Calculated properties

In-Sn compound In4Sn [P4/nbm, tetragonal], (100) surface plane, 12.9 Å thick layer; DFT-PBEsol; work function 4.08 eV
CrSCl [P3m1], sheet, 2 layers; HLE17 (remark: doubtful); electron affinity 6.72 eV